crystal; symmetry; method; magnetic moment per atom [μB/atom]
Cd2Si2AsP3; C2; DFT (r2SCAN); 0.00
SrZn5; P6/mmm; DFT (r2SCAN); 0.00
orthorhombic RbIrTaO6; Imm2, orthorhombic; DFT (r2SCAN); 0.00
hexagonal BaAs; P-62m, hexagonal; r2SCAN+rVV10; 0.00
monoclinic WSiO5; Cc, monoclinic; r2SCAN+U; 0.00
orthorhombic CuBe2Al4; Cmcm, orthorhombic; DFT (r2SCAN); 0.00
rhombohedral ordered Lu2Hf0.5Ti1.5O7; R-3m, rhombohedral; r2SCAN+U; 0.00
trigonal BaCa2O3; P-3m1, trigonal; DFT (r2SCAN); 0.00
MoTeSe; Pm; r2SCAN+rVV10; 0.00
thiospinel MgZr2S4; -; DFT (r2SCAN); 0.00
KPb4LaSe6; I41/amd; r2SCAN+rVV10; 0.00
tetragonal PaCoC2; P4/nmm, tetragonal; DFT (r2SCAN); 0.00